First-principles data

bare Pt(111), W atom (in Cl4W; bonded to 4 Cl, and to 3 Pt of the surface) of the adsorbed product of the step WCl5 → WCl4* + Cl*, coverage 0.94 per nm² / r²SCAN on r²SCAN+rVV10 geometries (remark: the program warned about the relaxation's electronic state; the product may have lower forms) / ground-state Bader charge of W 1.96 e / net Bader charge of the core-ionized tungsten atom, core-hole charge included 1.47 e / ΔN_Bader of the adsorbate (core-hole state minus ground state, overestimates charge transfer) 1.26
an extra W atom in amorphous HfAl2O5, charge +5, mean over cells' lowest sites / r²SCAN (remark: a learned potential made the glass) / net Bader charge of W 2.73 e / total spin magnetic moment 1 Bohr magnetons
bare W(110), surface W atom (bonded to 10 W, and to 3 C of the adsorbate; 0.1 Å above the adsorbate-free surface's top heavy atom) beside intact adsorbed (benzene)(1,3-cyclohexadiene)ruthenium, coverage 0.88 per nm² / r²SCAN on r²SCAN+rVV10 geometries (remark: partly dissociated, with a bond stretched by over 18%) / ground-state Bader charge of W 0.39 e / net Bader charge of the core-ionized tungsten atom, core-hole charge included -0.21 e